{"formula": "cubic FeMnSb", "sg": "No. 216", "xc": "DFT-r2SCAN", "volume per atom [Å³ per atom]": 18}
{"formula": "rhombohedral OsPt3Sc2Zn2", "sg": "No. 160", "xc": "DFT-r2SCAN", "shear modulus G [GPa]": 35, "Young's modulus [GPa]": 98}
{"formula": "cubic Co2FeMn", "sg": "No. 225", "xc": "DFT-PBE", "volume per atom [Å³ per atom]": 12}
{"formula": "tetragonal As2CsSbZn4", "sg": "No. 123", "xc": "DFT-r2SCAN", "volume per atom [Å³ per atom]": 25}